- 4H-SiC(11-20) passivated with hydrogen except at the sites involved, reaction CH3Cl(g) → CH3* + Cl* (dissociative adsorption; CH3 goes to the C atom and Cl to the Si atom) at two bonded surface atoms (bare Si and bare C), simulation box cross-sectional area: 1.07 nm2: HSE06-D3(BJ)//r2SCAN+rVV10 (remark: its electronic state is in doubt; its k-points omit Γ, so the gap may be too wide) computed gap of the thin slab with its surface states (at the transition state) 0.58 eV
- Ti3SiC2 (P63/mmc), Cd migration by the vacancy mechanism, on Si's site, paired with a vacancy of Si: PBEsol on r2SCAN geometries (remark: the same calculation in r2SCAN missed its lab check; diffusion in real samples may be far faster) activation energy of diffusion with equilibrium vacancies (against bulk Si) 3.29 eV